Within DFT (r2SCAN), a substitutional N impurity at the Se site next to a substitutional N impurity at the Se site in 2H-tungsten diselenide (2H polytype, at the measured lattice, charge 0, Cs symmetry, atom: one of the defect's two N, with 3 W as neighbours) is found to have an on-site force constant along the stiffest axis (all other atoms fixed) of 17.3 eV/Å², an on-site force constant along the intermediate principal axis (all other atoms fixed) of 16.6 eV/Å² and an on-site force constant along the softest direction (all other atoms fixed) of 15.2 eV/Å².

Within DFT (r2SCAN), a N vacancy next to H in an interstitial position in wurtzite aluminum nitride (charge -2, Cs symmetry, atom: the defect's H, with 3 Al as neighbours) is found to have an on-site force constant along the stiffest axis (all other atoms fixed) of 16.4 eV/Å², an on-site force constant along the intermediate principal axis (all other atoms fixed) of 7.46 eV/Å², an on-site force constant along the softest direction (all other atoms fixed) of 4.86 eV/Å² and a ΔZPE (H − D, harmonic approximation) of 84 meV.

Within DFT (r2SCAN), a substitutional Al impurity at the Ge site next to a substitutional Si impurity at the Ge site in α-quartz germania (P3<sub>1</sub>21, no. 152) (charge -1, C1 symmetry, atom: the defect's Si, with 4 O as neighbours) is found to have an on-site force constant along the stiffest axis (all other atoms fixed) of 54.0 eV/Å², an on-site force constant along the intermediate principal axis (all other atoms fixed) of 43.7 eV/Å² and an on-site force constant along the softest direction (all other atoms fixed) of 39.6 eV/Å².

Within DFT (r2SCAN), a substitutional P impurity at the Ge site next to O in an interstitial position in zinc blende Si<sub>0.5</sub>Ge<sub>0.5</sub> (F-43m, no. 216) (an ordered alloy, charge +1, Cs symmetry, atom: the defect's O, with 1 Si and 1 Ge as neighbours) is found to have an on-site force constant along the stiffest axis (all other atoms fixed) of 49.3 eV/Å², an on-site force constant along the intermediate principal axis (all other atoms fixed) of 5.85 eV/Å² and an on-site force constant along the softest direction (all other atoms fixed) of 1.24 eV/Å².

N in an interstitial position in cubic gallium(III) arsenide (charge 0, C2v symmetry, atom: the defect's N, with 1 As and 2 Ga as neighbours) was studied in DFT (r2SCAN), where its on-site force constant along the stiffest axis (all other atoms fixed) equals 26.8 eV/Å², its on-site force constant along the intermediate principal axis (all other atoms fixed) equals 22.2 eV/Å² and its on-site force constant along the softest direction (all other atoms fixed) equals 1.02 eV/Å².

Within DFT (r2SCAN), substitutional Mg next to a C interstitial in cubic diamond (carbon) (charge -1, C1 but nearly Cs symmetry, atom: the defect's C, with 4 C and 1 Mg as neighbours) is found to have an on-site force constant along the stiffest axis (all other atoms fixed) of 56.2 eV/Å², an on-site force constant along the intermediate principal axis (all other atoms fixed) of 40.8 eV/Å² and an on-site force constant along the softest direction (all other atoms fixed) of 37.2 eV/Å².

Within DFT (r2SCAN), Be on In's site next to Mg on In's site in zinc-blende InP (F-43m) (charge 0, Cs symmetry, atom: the defect's Mg, with 3 P as neighbours) (remark: the defect has a further local mode, which wasn't calculated; further local modes may be missing) is found to have an on-site force constant along the stiffest axis (all other atoms fixed) of 8.62 eV/Å², an on-site force constant along the intermediate principal axis (all other atoms fixed) of 7.60 eV/Å² and an on-site force constant along the softest direction (all other atoms fixed) of 1.64 eV/Å².

Al on Sc's site next to a vacancy of O in cubic Sc2O3 (Ia-3) (charge +1, C1 symmetry, atom: the defect's Al, with 5 O as neighbours) was studied in DFT (r2SCAN), where its on-site force constant along the stiffest axis (all other atoms fixed) equals 18.3 eV/Å², its on-site force constant along the intermediate principal axis (all other atoms fixed) equals 16.1 eV/Å² and its on-site force constant along the softest direction (all other atoms fixed) equals 12.3 eV/Å².